Simulation summary

anticotunnite sodium sulfide, (010) facet, d_slab = 10.8 Å / r²SCAN / calculated band-gap energy: 2.38 eV
delta-zinc chloride, (100) facet, d_slab = 12.8 Å / HSE06@PBE / calculated band-gap energy: 4.73 eV
TaNbO5 (Pmc2_1) / r²SCAN / calculated band-gap energy: 3.11 eV
TiVSi4 (P2_1/m), (010) facet, d_slab = 7.1 Å / r²SCAN / calculated band-gap energy: 0.00 eV
C (carbon) (Fd-3m), (111) facet, H-terminated 10.3 Å slab / LDA (VWN) / calculated band-gap energy: 2.91 eV [observed: bulk C (diamond, Fd-3m): band gap 5.45 eV]
AlCu, (11-20) film, about 10 Å thick, with Ga for the outermost Al / PBEsol / calculated band-gap energy: 0.00 eV
delafossite copper indium oxide, (11-20) facet, d_slab = 10.1 Å / HSE06 / calculated band-gap energy: 1.38 eV
Cs2PbSnI3Cl3 (Pmmm) / HSEsol / calculated band-gap energy: 1.61 eV